First-principles data

Compound, Symmetry, System, Theory, Remark, Result
(110) ordered AgGaTe1.5S0.5 surface, C2, "terminated by Ag over Te and, on the other side, terminated by Te over Ga, Te and Ga", r²SCAN+rVV10, -, mean E_surf 0.42 J/m^2; average isotropic surface stress (positive = tensile) 0.3 N/m
BaF5Ga, P212121, "interstitial fluorine, at the allowed chemical potentials that minimize its formation energy", r²SCAN with HSE06 band edges, -, formation energy (EF = Eg/2) 1.07 eV
tetragonal SrTiO3, I4/mcm, Ni on Ti's site, HSE06, "further charges may be stable; By its imaginary polar vibration the perfect crystal would distort at 0 K, and these numbers are for the undistorted form", (0/-2) defect level above the top of the valence band 0.88 eV; (0/-2) defect level below the bottom of the conduction band 2.50 eV
AgIn3P2Te2, P-4m2, "F on Te's site, in the growth that favours it most", r²SCAN+rVV10 with HSE06 band edges, further charges may be stable, formation energy (EF = Eg/2) 1.01 eV
(100) Ba4Hf3S10 surface, I4/mmm, "terminated by Ba4Hf3S10 over Ba4Hf3S10, from the bulk band edges", r²SCAN+rVV10, -, CBM depth below vacuum 4.0 eV
Rh2MnAl, Fm-3m, "(110) surface, ending in Rh2MnAl over Rh2MnAl", r2SCAN, -, surface energy σ 2.1 J/m^2
(001) C2CuN2S2 surface, P-1, terminated by S over C, r²SCAN+rVV10, -, outward displacement of the outermost S atoms relative to the slab centre 0.02 angstrom
B10O21Pb6, P-1, "lead-site vacancy, 2i site at (0.34, 0.14, 0.7)", r²SCAN with HSE06 band edges, further charges may be stable, (-1/-2) defect level above the top of the valence band 1.37 eV; (-1/-2) defect level below the bottom of the conduction band 2.99 eV